Computed values

r2SCAN+rVV10 gives an unsupported 5-cation-layer (111) slab cleaved from ferroelectric o-Hf0.5Zr0.5O2 (Pca21) (polar axis c, Hf and Zr in alternate planes, with 1 × (O replaced by N on the positive face and H⁺ added on the negative face) per 45 Å² cell) (remark: not checked against measurements) a shear surface stress along the 7.14 Å cell edge (absolute value) of 0.29 N/m.